a-In-Zn-O (cation ratio In:Zn = 2:1), O atom (neighbours Zn at 2.10 Å (which has 4 O), In at 2.10 Å (5 O), In at 2.15 Å (5 O); 3.13 Å from the defect) at an O vacancy (charge +1; the missing O was bonded to 4 In; nearest metals In at 1.7 Å, In at 2.4 Å, In at 2.5 Å, In at 2.8 Å and Zn at 3.6 Å) by HSE06 on r2SCAN geometries (remark: not checked against measurements; a learned potential made the glass; it may ionize in a larger cell; this form is never the stable one in HSE06) → isotropic ¹⁷O hyperfine coupling -58.4 MHz, principal ¹⁷O hyperfine value (smallest in size) -45.3 MHz, principal ¹⁷O hyperfine value (middle in size) -47.0 MHz, principal ¹⁷O hyperfine value (largest in size) -82.8 MHz
adsorbate-free Rh(111), Al atom (in C4H10AlO; bonded to O and C, and to 2 Rh of the surface) of reacted AlMe2(OiPr) (split into C4H10AlO (on Rh) and CH3 (on Rh)), adsorbed at an areal density of 1.01/nm² by r2SCAN ΔSCF on r2SCAN+rVV10 geometries (remark: its lab check passed, but had no case like this; its calibration, in a metal, may not carry over; other products may be lower) → core-level Al 2p3/2 binding energy (from the Fermi level, calibrated to one measured line) 72.34 eV